Computed values

crystal, space group, case, functional, remark, result
Zn adatom defect in free-standing monolayer MoS2 (2H phase), -, -, r²SCAN+rVV10, such values missed their lab check, (+1/0) CTL above the VBM 0.35 eV; donor ionization energy (+1/0) 1.42 eV; vacuum-referenced (+1/0) charge transition level -5.81 eV
hexagonal La2O3, P-3m1, "F on O's site next to Si on La's site, charge +1, spin 1/2, on the O site with 6 La at a mean 2.73 Å, about C1 symmetry, nucleus: La with 7 O at 2.40 to 2.86 Å, 3.8 Å from the atom with the most spin", r²SCAN on HSE06 geometries, "hardly checked against measurements for such a metal; this charge is never the stable one; the cell is far too small for this state; the orbital term is left out, and may be large; the isotropic part lacks core polarization", A_iso(¹³⁹La) 39.6 MHz; lanthanum-139 axial hyperfine parameter b (with A∥ = a + 2b) 10.2 MHz
ordered Mg0.5Zn0.5O, Pmc2_1, "F substituting for O, ordered alloy, 2a site coordinated by 2 Mg and 2 Zn at an average distance of 1.98 Å", HSE, this method missed its lab check, highest stable charge state 1 e; lowest stable defect charge state 0.00 e
Mo2C, Pbcn, "decohesion between adjacent (010) planes, ζ-Fe2N-type (a < c < b), cut across an interplanar spacing of 1.54 Å, both surfaces exposing Mo and C", RPBE on rescaled r²SCAN geometries, not checked against measurements, "relaxed cleavage energy (sum over both faces, 1×1 cell) 5.51 J m⁻²; unrelaxed work of separation (both surfaces combined) 6.57 J m⁻²; maximum traction under rigid separation (estimated at the r2SCAN peak-traction opening) 43.7 GPa"